DFT results

| formula | space group | system | theory | remark | substitution energy [eV] |
|---|---|---|---|---|---|
| monoclinic Mg$_4$Pd$_2$Sn$_5$ | P2/m | substitutional Cd on the Sn site (Cd$_\text{Sn}$) (site 2 of 3), on 1 of 15 sublattice sites | HSE06 hybrid DFT | doubtful | -0.20 |
| rhombohedral Fe$_5$Co$_3$ | R$\bar{3}$m | substitutional Al on the Fe site (Al$_\text{Fe}$) (next to 5 Co and 3 Fe), on 1 of 20 sublattice sites | r2SCAN meta-GGA | - | -0.39 |